Computed values

compound  system  functional  remark  result
clean nickel (111) surface  ordered monolayer of the sulfonic acid C4H10O3S (R-SO3H → RSO3* + ½ H2, R = butyl), 3.21 molecules per nm², 1 per cell  rev-vdW-DF2  this kind of calculation missed its lab check; such tilts were far too large  tail tilt angle θ from the surface normal 51 degrees
β-phase Si3N4 (0001) surface with areal densities of 6.0 OH/nm² and 6.0 NH/nm²  band of the antisymmetric Si-O stretch of O bonded to two Si (one mode per cell) at the reacting site after the step O-H* + SiMe3(NMe2) → O-SiMe3* + HNMe2, 1.5 nm² cell  DFT-PBEsol  not checked against measurements; the product may have lower forms  absolute IR intensity A per cell (E-field perpendicular to the surface) 160 km/mol